We ran r²SCAN on HSE06 geometries on the complex formed by a P substitutional on Si and a Ti substitutional on Si in beta-silicon nitride (charge 0, spin 1/2, about C1 symmetry, nucleus: Si with 4 N at 1.67 to 1.76 Å, 2.95 Å from the atom with the most spin) and found that its net spin on the atom (in its Voronoi cell) is 0.006 electrons. We ran HSE06 on r²SCAN geometries on the recoil ejection of SiH from the surface of initially bare Si(111), with adatoms and rest atoms (2×2), then modified (added H: 1.3 per nm²) (kick along the outward normal to the group SiH as a whole, which has 3 Si-Si bonds to the surface and whose Si lies 1.49 Å below the highest atom, 1.54 nm² cell at 0 K) (remark: the same calculation in r2SCAN missed its lab check on differences between elements' cohesive energies) and found that its frozen-atom removal energy (to take neutral SiH far away with every atom frozen) is 7.11 eV. We ran r²SCAN on r²SCAN+rVV10 geometries on an O atom (in HORu; bonded to H and Ru; accepting an H bond from O) of the adsorbed product of the step O-Ru(EtCp)* + H2O + H2O → O-Ru(OH)* + EtCpH + H2O (earlier: Ru(EtCp)(dmpd) binds at O-H and loses dmpd as Hdmpd; dmpd = 2,4-dimethylpentadienyl) on α-cristobalite SiO2(101) with 4.9 single silanols per nm² (coverage 0.61 per nm²) (remark: the product may have lower forms) and found that its Bader charge of O (ground state) is -1.20 e, its Bader charge of O (with the core hole, counting its charge) is -0.74 e, its local spin moment of O (ground state) is 0.13 μB, its local spin moment of O (with the core hole) is 0.03 μB and its adsorbate's gain of Bader electrons with the core hole (which overstates the charge transfer) is 0.30. We ran r²SCAN on r²SCAN+rVV10 geometries on reacted MoF6 (split into F4Mo (on Hf and O) and 2 × F (on Hf)) on bare (001) surface of monoclinic HfO2 (coverage 0.95 per nm²) (remark: the surface is metastable, as it has a lower form; other products may be lower) and found that its shift of the vacuum level by the adsorbate (relative to the adsorbate-free surface) is 0.51 eV.